{"formula": "In6TeSe2S3", "sg": "P3m1", "case": "under uniaxial strain of -1% in the [11-20] direction", "xc": "optPBE-vdW", "ΔE vs. the undeformed cell [meV atom⁻¹]": 0.502, "σ (uniaxial, tension positive) [GPa]": -0.522}
{"formula": "zirconium titanium cobalt germanide (Zr3TiCo4Ge4)", "sg": "Pm", "xc": "DFT-r2SCAN", "density of states N(E) averaged over approximately EF ± 0.4 eV [states/eV per atom]": 0.687}